{"compound": "RaCo2CmO5", "space_group": "P4/mmm", "method": "HSE06", "largest absolute local magnetic moment on Cm (within atomic spheres) [μ_B]": 6.51, "magnitude of the largest Co magnetic moment within atomic spheres [μ_B]": 2.27}
{"compound": "CuBaSbSe3", "space_group": "Pbam", "method": "r2SCAN+rVV10", "V/N [Å3/atom]": 28.0}
{"compound": "BaZnCr2O8", "space_group": "R-3", "method": "r2SCAN", "elastic stiffness constant C15 [GPa]": -1.0}
{"compound": "Ce3K3GeSe8", "space_group": "R-3m", "method": "r2SCAN+rVV10", "V/N [Å3/atom]": 31.1}
{"compound": "PuLiN2", "space_group": "I41/amd", "method": "r2SCAN", "wavelength of the reflectance dip [nm]": 640, "dip reflectance [%]": 25}
{"compound": "Y4RuPd2", "space_group": "R-3m", "method": "r2SCAN", "mean Bader atomic volume of yttrium [Å^3]": 17.2, "mean Bader atomic volume of ruthenium [Å^3]": 27.1, "mean Bader atomic volume of palladium [Å^3]": 34.2}
{"compound": "Na2N2O3·H2O", "space_group": "Pbcm", "method": "r2SCAN", "electric field gradient (EFG) Vzz at hydrogen nuclei [×10²¹ V/m²]": 3.45, "ηQ(H)": 0.12, "magnitude of the H quadrupole coupling constant [MHz]": 0.239, "H NQR frequency ν_NQR (highest line) [MHz]": 0.186}
{"compound": "Sc2CBi", "space_group": "P63/mmc", "method": "r2SCAN", "bulk elastic modulus [GPa]": 97}
{"compound": "V2MgAg2BaO8", "space_group": "P-3", "method": "r2SCAN", "electric field gradient (EFG) Vzz at magnesium nuclei [×10²¹ V/m²]": -0.38, "ηQ(Mg)": 0.00, "magnitude of the Mg quadrupole coupling constant [MHz]": 1.83, "Mg NQR frequency ν_NQR (highest line) [MHz]": 0.549, "electric field gradient (EFG) Vzz at vanadium nuclei [×10²¹ V/m²]": 0.181, "ηQ(V)": 0.00}
{"compound": "In2ZrSc9", "space_group": "P4/mmm", "method": "r2SCAN", "E_form [eV/atom]": -0.21}
{"compound": "AgBiP2O7", "space_group": "P21/c", "method": "r2SCAN", "convex hull distance ΔE_hull [meV/atom]": 0.0, "cohesive energy of the solid [eV/atom]": 4.81, "mass per unit volume [g/cm³]": 5.52, "ΔEf with SOC [eV/atom]": -1.866}
{"compound": "VTiLiSe4", "space_group": "Cm", "method": "r2SCAN", "magnetic moment per atom [μB per atom]": 0.29}